Relaxed structures from a DFT study of Ta on Si's site at the Frank partial of interstitial type in Si (Fd-3m)

They can include metastable forms and reference structures, such as a clean host or a free molecule. Learned potentials proposed many of the starting structures, and made any amorphous part.

The defect in the dipole's cell (Si623Ta, charge -1), relaxed in r2SCAN:
624
Lattice="20.0514 -20.3168 -0.0005 20.2121 20.3168 -0.0013 0 0 15.3992" pbc="T T T"
Si 25.357 -12.394 0.017
Si 25.372 -10.051 0.048
Si 18.648 -9.761 0.02
Si 14.124 -9.153 0.01
Si 20.896 -9.013 0.034
Si 14.14 -6.764 0.044
Si 27.972 3.012 0.034
Si 25.566 6.796 0.031
Si 18.799 9.019 0.033
Si 25.58 9.188 0
Si 21.047 9.771 0.013
Si 14.332 12.399 0.019
Si 27.657 -9.524 0.086
Si 27.652 -7.144 0.094
Si 20.925 -6.664 0.067
Si 29.911 -6.551 0.098
Si 23.203 -5.979 0.08
Si 16.375 -5.894 0.063
Si 29.93 -4.152 0.132
Si 23.26 -3.608 0.109
Si 16.391 -3.515 0.109
Si 25.549 -2.922 0.122
Si 11.802 -2.811 0.119
Si 18.67 -2.736 0.112
Si 21.05 2.748 0.106
Si 23.331 3.527 0.092
Si 16.456 3.602 0.126
Si 23.335 5.91 0.051
Si 16.498 5.978 0.088
Si 9.778 6.559 0.122
Si 18.777 6.668 0.067
Si 12.042 7.14 0.107
Si 12.038 9.521 0.088
Si 14.321 10.055 0.051
Si 25.723 -0.526 0.189
Si 18.725 -0.365 0.172
Si 21.003 0.375 0.163
Si 14.169 2.893 0.157
Si 9.758 4.163 0.171
Ta 28.169 0.407 0.286
Si 14.178 0.472 0.27
Si 11.916 -0.295 0.423
Si 8.297 -1.337 1.48
Si 6.009 -1.134 1.609
Si 31.417 1.38 1.628
Si 33.727 -1.107 1.712
Si 5.949 1.127 1.666
Si 33.699 1.158 1.686
Si 22.08 18.353 1.748
Si 19.74 -19.145 1.775
Si 6.384 -4.763 1.847
Si 8.503 -3.632 1.844
Si 35.835 -1.941 1.773
Si 3.838 1.956 1.754
Si 37.804 1.979 1.768
Si 22.126 16.011 1.844
Si 19.932 19.16 1.772
Si 24.116 -16.061 1.878
Si 17.555 -15.995 1.857
Si 19.75 -15.204 1.869
Si 26.442 -13.252 1.941
Si 13.087 -13.197 1.885
Si 19.753 -12.873 1.906
Si 15.268 -12.225 1.902
Si 21.987 -12.145 1.922
Si 15.277 -9.868 1.933
Si 10.81 -9.567 1.901
Si 17.506 -9.014 1.948
Si 10.857 -7.189 1.894
Si 33.326 -4.735 1.91
Si 35.619 -4.243 1.882
Si 31.194 3.681 1.874
Si 6.361 4.739 1.901
Si 33.312 4.795 1.866
Si 28.843 7.231 1.899
Si 22.197 9.031 1.94
Si 28.885 9.605 1.901
Si 24.423 9.895 1.922
Si 17.703 12.155 1.92
Si 24.429 12.252 1.889
Si 19.937 12.885 1.899
Si 26.613 13.228 1.871
Si 13.249 13.257 1.945
Si 19.932 15.217 1.863
Si 28.74 -10.442 2.016
Si 22.011 -9.81 1.957
Si 24.287 -9.183 1.976
Si 30.996 -7.49 2.014
Si 24.314 -6.82 2.004
Si 17.526 -6.652 1.984
Si 26.595 -6.204 2.025
Si 12.98 -6.029 1.973
Si 19.79 -5.877 1.995
Si 12.971 -3.593 2.033
Si 19.832 -3.511 2.03
Si 22.124 -2.779 2.034
Si 15.233 -2.736 2.041
Si 24.504 2.739 2.009
Si 19.894 3.527 2.028
Si 26.751 3.637 1.998
Si 19.922 5.891 1.993
Si 26.72 6.067 1.967
Si 13.109 6.205 2.035
Si 22.184 6.668 1.973
Si 15.389 6.825 2.01
Si 8.695 7.496 2.032
Si 15.41 9.189 1.977
Si 17.685 9.819 1.955
Si 10.954 10.446 2.013
Si 26.639 -3.801 2.051
Si 28.915 -3.162 2.114
Si 22.187 -0.4 2.073
Si 24.49 0.333 2.066
Si 17.58 0.42 2.104
Si 17.604 2.797 2.051
Si 10.792 3.155 2.13
Si 13.072 3.798 2.072
Si 15.312 -0.341 2.165
Si 28.929 -0.729 2.444
Si 10.873 0.718 2.423
Si 8.823 -0.066 3.342
Si 30.919 0.056 3.477
Si 5.029 -1.923 3.557
Si 7.147 1.596 3.586
Si 34.674 1.945 3.621
Si 20.751 -18.343 3.707
Si 32.595 -1.584 3.664
Si 2.874 -1.156 3.664
Si 36.838 -1.143 3.699
Si 2.838 1.157 3.681
Si 36.822 1.171 3.696
Si 18.924 18.356 3.705
Si 20.827 -16.001 3.79
Si 23.045 -15.263 3.806
Si 16.468 -15.225 3.79
Si 16.434 -12.903 3.823
Si 23.078 -12.95 3.844
Si 18.646 -12.096 3.835
Si 11.957 -10.227 3.827
Si 9.708 -6.535 3.809
Si 5.18 -4.212 3.763
Si 9.727 -4.146 3.793
Si 32.255 -3.869 3.833
Si 7.444 3.881 3.822
Si 29.967 4.184 3.81
Si 34.514 4.236 3.783
Si 29.987 6.571 3.818
Si 32.124 7.726 3.812
Si 27.739 10.261 3.825
Si 21.049 12.113 3.827
Si 27.783 12.623 3.803
Si 23.26 12.926 3.81
Si 16.613 12.959 3.843
Si 23.223 15.247 3.774
Si 16.641 15.274 3.807
Si 18.857 16.013 3.786
Si 25.358 -12.393 3.867
Si 25.375 -10.05 3.898
Si 18.653 -9.756 3.87
Si 27.66 -9.521 3.938
Si 14.118 -9.161 3.86
Si 20.901 -9.006 3.884
Si 27.66 -7.14 3.947
Si 14.138 -6.769 3.894
Si 20.93 -6.655 3.917
Si 23.209 -5.964 3.93
Si 16.373 -5.896 3.912
Si 27.905 2.834 3.942
Si 23.339 3.522 3.929
Si 23.336 5.907 3.899
Si 16.498 5.978 3.936
Si 18.777 6.668 3.914
Si 25.563 6.803 3.885
Si 18.799 9.02 3.881
Si 25.578 9.193 3.853
Si 12.038 9.523 3.935
Si 21.047 9.772 3.861
Si 14.322 10.053 3.901
Si 14.335 12.397 3.869
Si 29.926 -6.564 3.962
Si 29.942 -4.172 4
Si 23.262 -3.587 3.96
Si 16.391 -3.516 3.957
Si 25.549 -2.874 3.977
Si 11.801 -2.811 3.968
Si 18.671 -2.736 3.958
Si 18.733 -0.364 4.014
Si 21.019 0.374 3.993
Si 21.055 2.747 3.951
Si 14.168 2.892 4.004
Si 16.455 3.602 3.972
Si 9.758 4.163 4.021
Si 9.777 6.559 3.972
Si 12.042 7.141 3.956
Si 25.561 -0.447 4.064
Si 14.175 0.471 4.115
Si 27.829 0.312 4.244
Si 11.914 -0.296 4.27
Si 8.294 -1.336 5.33
Si 31.416 1.346 5.42
Si 6.005 -1.134 5.46
Si 5.946 1.127 5.518
Si 33.699 1.152 5.527
Si 19.745 -19.146 5.635
Si 35.869 -1.948 5.64
Si 33.77 -1.11 5.593
Si 3.834 1.955 5.609
Si 37.813 1.98 5.633
Si 22.081 18.354 5.601
Si 19.933 19.16 5.629
Si 24.115 -16.062 5.728
Si 17.56 -15.994 5.711
Si 19.754 -15.203 5.721
Si 13.082 -13.207 5.734
Si 10.809 -9.57 5.75
Si 10.857 -7.192 5.743
Si 6.383 -4.761 5.699
Si 35.627 -4.248 5.733
Si 8.503 -3.631 5.695
Si 31.191 3.651 5.708
Si 33.308 4.783 5.715
Si 28.838 7.221 5.749
Si 28.885 9.599 5.748
Si 24.427 12.256 5.74
Si 19.937 12.885 5.749
Si 26.611 13.231 5.723
Si 19.934 15.217 5.714
Si 22.127 16.013 5.693
Si 26.442 -13.253 5.791
Si 19.755 -12.872 5.757
Si 15.264 -12.23 5.751
Si 21.989 -12.143 5.772
Si 15.275 -9.873 5.782
Si 22.013 -9.808 5.806
Si 24.288 -9.18 5.824
Si 17.503 -9.017 5.798
Si 17.523 -6.655 5.833
Si 12.979 -6.03 5.822
Si 19.785 -5.88 5.844
Si 33.333 -4.735 5.755
Si 6.36 4.739 5.75
Si 19.919 5.892 5.84
Si 26.719 6.053 5.811
Si 22.181 6.668 5.819
Si 22.194 9.032 5.789
Si 15.411 9.186 5.827
Si 17.685 9.818 5.804
Si 24.419 9.9 5.772
Si 17.704 12.154 5.769
Si 13.255 13.256 5.795
Si 28.742 -10.444 5.866
Si 31.004 -7.502 5.871
Si 24.313 -6.816 5.852
Si 26.594 -6.196 5.872
Si 26.633 -3.785 5.898
Si 12.97 -3.594 5.882
Si 19.821 -3.516 5.879
Si 28.911 -3.139 5.949
Si 22.11 -2.786 5.887
Si 15.231 -2.736 5.889
Si 22.141 -0.409 5.936
Si 17.573 0.42 5.942
Si 24.477 2.746 5.871
Si 17.601 2.797 5.897
Si 19.89 3.527 5.871
Si 26.734 3.612 5.856
Si 13.073 3.796 5.92
Si 13.11 6.202 5.882
Si 15.39 6.823 5.859
Si 8.695 7.494 5.882
Si 10.958 10.437 5.866
Si 15.307 -0.341 6.009
Si 24.413 0.347 5.966
Si 10.793 3.154 5.979
Si 28.839 -0.694 6.251
Si 10.877 0.717 6.272
Si 8.826 -0.066 7.19
Si 30.856 0.076 7.273
Si 5.026 -1.921 7.41
Si 7.151 1.596 7.434
Si 32.537 -1.585 7.49
Si 2.869 -1.157 7.52
Si 2.834 1.156 7.538
Si 36.803 1.171 7.55
Si 34.647 1.938 7.479
Si 20.747 -18.344 7.568
Si 20.828 -16.002 7.643
Si 16.463 -15.229 7.641
Si 5.178 -4.21 7.614
Si 9.728 -4.147 7.642
Si 36.848 -1.143 7.567
Si 34.507 4.231 7.635
Si 23.221 15.25 7.624
Si 18.86 16.012 7.637
Si 18.931 18.355 7.566
Si 23.045 -15.264 7.657
Si 23.078 -12.951 7.694
Si 16.43 -12.907 7.673
Si 25.357 -12.394 7.716
Si 18.642 -12.1 7.685
Si 11.955 -10.232 7.676
Si 25.373 -10.051 7.747
Si 18.65 -9.759 7.719
Si 14.116 -9.165 7.709
Si 20.898 -9.01 7.734
Si 14.135 -6.773 7.743
Si 9.708 -6.537 7.657
Si 32.251 -3.876 7.676
Si 7.444 3.881 7.671
Si 29.967 4.165 7.651
Si 23.327 5.914 7.749
Si 29.988 6.557 7.662
Si 25.559 6.798 7.727
Si 32.121 7.72 7.659
Si 18.798 9.019 7.732
Si 25.576 9.189 7.697
Si 21.045 9.771 7.712
Si 27.739 10.255 7.673
Si 21.048 12.113 7.678
Si 14.339 12.394 7.719
Si 27.784 12.619 7.651
Si 23.257 12.93 7.659
Si 16.616 12.956 7.694
Si 16.645 15.27 7.659
Si 27.658 -9.524 7.785
Si 27.655 -7.141 7.793
Si 20.924 -6.659 7.766
Si 29.919 -6.562 7.804
Si 23.203 -5.97 7.78
Si 16.37 -5.9 7.761
Si 29.936 -4.162 7.837
Si 23.246 -3.594 7.811
Si 16.384 -3.519 7.807
Si 25.532 -2.884 7.83
Si 11.802 -2.811 7.818
Si 18.662 -2.739 7.808
Si 20.97 0.376 7.842
Si 21.034 2.75 7.801
Si 27.891 2.831 7.797
Si 23.312 3.532 7.785
Si 16.457 3.601 7.823
Si 16.498 5.977 7.787
Si 9.778 6.556 7.821
Si 18.776 6.667 7.764
Si 12.044 7.133 7.804
Si 12.042 9.511 7.783
Si 14.325 10.051 7.75
Si 25.516 -0.46 7.933
Si 18.702 -0.366 7.86
Si 14.169 2.892 7.854
Si 9.758 4.161 7.87
Si 14.179 0.471 7.966
Si 11.918 -0.295 8.12
Si 27.78 0.307 8.083
Si 8.299 -1.336 9.178
Si 6.012 -1.134 9.309
Si 31.354 1.33 9.282
Si 33.713 -1.117 9.434
Si 5.953 1.127 9.367
Si 33.646 1.144 9.376
Si 19.725 -19.146 9.491
Si 6.384 -4.761 9.546
Si 8.504 -3.631 9.543
Si 35.826 -1.944 9.483
Si 3.843 1.955 9.457
Si 37.785 1.976 9.493
Si 22.126 16.012 9.547
Si 22.077 18.353 9.459
Si 19.927 19.159 9.492
Si 24.116 -16.062 9.578
Si 17.554 -15.998 9.562
Si 19.749 -15.206 9.571
Si 26.442 -13.255 9.64
Si 13.077 -13.21 9.582
Si 19.751 -12.875 9.606
Si 15.26 -12.234 9.6
Si 21.986 -12.147 9.621
Si 15.272 -9.876 9.631
Si 10.808 -9.573 9.598
Si 17.5 -9.02 9.647
Si 10.857 -7.193 9.592
Si 33.333 -4.738 9.601
Si 35.625 -4.248 9.579
Si 31.18 3.643 9.559
Si 6.361 4.738 9.6
Si 33.299 4.779 9.565
Si 28.841 7.211 9.597
Si 22.193 9.032 9.639
Si 28.887 9.592 9.595
Si 24.416 9.904 9.614
Si 17.704 12.154 9.623
Si 24.426 12.259 9.585
Si 19.937 12.885 9.602
Si 26.611 13.232 9.569
Si 13.253 13.252 9.641
Si 19.933 15.217 9.567
Si 28.741 -10.449 9.712
Si 22.009 -9.812 9.656
Si 24.284 -9.187 9.674
Si 31.005 -7.518 9.704
Si 24.306 -6.824 9.701
Si 17.518 -6.659 9.682
Si 26.586 -6.211 9.72
Si 12.979 -6.031 9.671
Si 19.78 -5.885 9.694
Si 26.617 -3.803 9.744
Si 12.97 -3.594 9.732
Si 19.811 -3.521 9.73
Si 22.096 -2.79 9.737
Si 15.231 -2.737 9.741
Si 24.455 2.751 9.718
Si 19.888 3.527 9.729
Si 26.711 3.623 9.7
Si 19.917 5.892 9.693
Si 26.71 6.06 9.655
Si 13.111 6.203 9.735
Si 22.178 6.669 9.674
Si 15.391 6.823 9.71
Si 8.695 7.49 9.73
Si 15.411 9.187 9.678
Si 17.686 9.817 9.656
Si 10.959 10.426 9.707
Si 28.895 -3.163 9.787
Si 22.086 -0.413 9.772
Si 17.575 0.42 9.804
Si 24.331 0.354 9.8
Si 17.6 2.797 9.751
Si 10.794 3.154 9.829
Si 13.074 3.796 9.771
Si 15.308 -0.341 9.864
Si 28.803 -0.714 10.062
Si 10.879 0.717 10.122
Si 8.829 -0.068 11.041
Si 30.79 0.056 11.158
Si 5.035 -1.924 11.257
Si 32.496 -1.586 11.348
Si 7.155 1.596 11.285
Si 34.581 1.924 11.345
Si 20.754 -18.344 11.408
Si 2.881 -1.157 11.367
Si 36.801 -1.146 11.421
Si 2.841 1.156 11.382
Si 36.752 1.168 11.405
Si 18.897 18.358 11.418
Si 20.828 -16.002 11.491
Si 23.044 -15.265 11.506
Si 16.455 -15.235 11.49
Si 23.075 -12.953 11.543
Si 16.425 -12.912 11.522
Si 18.638 -12.104 11.534
Si 11.956 -10.231 11.525
Si 9.708 -6.534 11.505
Si 5.18 -4.213 11.464
Si 9.729 -4.145 11.491
Si 32.25 -3.885 11.52
Si 7.446 3.881 11.521
Si 29.963 4.154 11.505
Si 34.497 4.223 11.485
Si 29.991 6.552 11.514
Si 32.121 7.721 11.508
Si 25.573 9.204 11.539
Si 27.739 10.262 11.515
Si 21.05 12.112 11.529
Si 27.784 12.624 11.496
Si 23.261 12.925 11.511
Si 16.611 12.96 11.545
Si 23.223 15.246 11.475
Si 16.638 15.274 11.511
Si 18.853 16.013 11.488
Si 25.355 -12.398 11.565
Si 25.37 -10.057 11.596
Si 18.646 -9.763 11.569
Si 27.655 -9.535 11.633
Si 14.116 -9.164 11.559
Si 20.894 -9.015 11.583
Si 27.651 -7.16 11.638
Si 14.136 -6.772 11.593
Si 20.919 -6.664 11.616
Si 29.92 -6.604 11.633
Si 23.196 -5.978 11.629
Si 16.371 -5.899 11.612
Si 29.945 -4.229 11.64
Si 27.864 2.843 11.629
Si 23.33 5.912 11.602
Si 16.498 5.978 11.638
Si 18.777 6.668 11.617
Si 25.551 6.82 11.566
Si 18.799 9.019 11.583
Si 12.039 9.519 11.636
Si 21.047 9.771 11.563
Si 14.322 10.053 11.601
Si 14.334 12.397 11.57
Si 23.238 -3.603 11.66
Si 16.387 -3.518 11.659
Si 25.52 -2.898 11.673
Si 11.802 -2.811 11.668
Si 18.665 -2.739 11.662
Si 25.417 -0.477 11.733
Si 18.716 -0.366 11.723
Si 20.993 0.375 11.717
Si 21.043 2.748 11.658
Si 14.169 2.892 11.706
Si 23.323 3.527 11.653
Si 16.456 3.601 11.675
Si 9.759 4.162 11.72
Si 9.778 6.558 11.671
Si 12.043 7.138 11.656
Si 27.62 0.317 11.785
Si 14.178 0.471 11.819
Si 11.917 -0.295 11.971
Si 8.301 -1.337 13.03
Si 6.013 -1.134 13.159
Si 5.953 1.127 13.216
Si 31.246 1.259 13.237
Si 19.733 -19.147 13.325
Si 35.776 -1.934 13.346
Si 33.648 -1.111 13.31
Si 33.568 1.15 13.256
Si 3.843 1.956 13.305
Si 37.795 1.976 13.319
Si 22.081 18.352 13.298
Si 19.933 19.159 13.325
Si 24.117 -16.061 13.428
Si 17.554 -15.998 13.408
Si 19.749 -15.206 13.42
Si 13.073 -13.218 13.43
Si 15.258 -12.237 13.449
Si 10.81 -9.565 13.446
Si 10.857 -7.188 13.44
Si 6.385 -4.764 13.397
Si 35.614 -4.242 13.432
Si 8.505 -3.632 13.394
Si 31.164 3.607 13.418
Si 6.361 4.739 13.45
Si 33.283 4.766 13.41
Si 28.844 7.232 13.439
Si 28.886 9.606 13.439
Si 24.429 12.252 13.439
Si 26.614 13.228 13.42
Si 19.932 15.216 13.415
Si 22.126 16.01 13.394
Si 26.442 -13.254 13.49
Si 19.75 -12.875 13.455
Si 21.985 -12.149 13.471
Si 15.272 -9.877 13.48
Si 22.007 -9.814 13.505
Si 24.283 -9.19 13.523
Si 17.5 -9.02 13.497
Si 24.304 -6.829 13.549
Si 17.521 -6.657 13.533
Si 12.98 -6.028 13.521
Si 19.784 -5.882 13.546
Si 33.323 -4.734 13.457
Si 26.722 3.677 13.535
Si 19.92 5.891 13.544
Si 26.708 6.093 13.484
Si 22.182 6.67 13.525
Si 22.196 9.032 13.49
Si 15.41 9.188 13.528
Si 17.685 9.818 13.506
Si 24.422 9.896 13.471
Si 17.703 12.154 13.471
Si 19.937 12.885 13.45
Si 13.246 13.257 13.493
Si 28.739 -10.446 13.565
Si 30.996 -7.502 13.567
Si 26.587 -6.224 13.562
Si 26.627 -3.82 13.584
Si 12.971 -3.592 13.583
Si 19.822 -3.517 13.581
Si 28.927 -3.225 13.558
Si 22.111 -2.786 13.594
Si 15.232 -2.736 13.591
Si 22.149 -0.406 13.647
Si 24.488 2.736 13.578
Si 17.602 2.797 13.602
Si 19.891 3.527 13.581
Si 13.073 3.798 13.622
Si 13.11 6.205 13.585
Si 15.39 6.824 13.56
Si 8.695 7.493 13.581
Si 10.954 10.438 13.564
Si 28.487 -0.857 13.657
Si 15.309 -0.34 13.716
Si 24.43 0.324 13.713
Si 17.577 0.421 13.657
Si 10.793 3.155 13.68
Si 10.878 0.718 13.973
Si 8.828 -0.067 14.892
Si 5.031 -1.924 15.105
Si 7.153 1.596 15.136
Si 32.442 -1.571 15.24
Si 2.876 -1.157 15.213
Si 36.83 -1.142 15.246
Si 30.649 0.027 15.173
Si 2.839 1.156 15.228
Si 36.79 1.171 15.236
Si 34.632 1.937 15.158
Si 20.751 -18.343 15.252
Si 20.828 -16.001 15.339
Si 16.457 -15.23 15.336
Si 5.18 -4.213 15.313
Si 9.729 -4.147 15.342
Si 34.499 4.231 15.326
Si 27.785 12.619 15.35
Si 23.223 15.246 15.324
Si 18.853 16.013 15.335
Si 18.918 18.356 15.251
Si 23.045 -15.264 15.355
Si 23.077 -12.95 15.393
Si 16.427 -12.908 15.371
Si 18.64 -12.101 15.384
Si 11.966 -10.207 15.374
Si 9.709 -6.537 15.357
Si 32.247 -3.876 15.385
Si 7.445 3.881 15.371
Si 30.014 4.278 15.357
Si 30.019 6.631 15.362
Si 32.145 7.756 15.359
Si 27.742 10.256 15.37
Si 21.049 12.113 15.378
Si 23.261 12.925 15.361
Si 16.611 12.96 15.393
Si 16.637 15.275 15.358
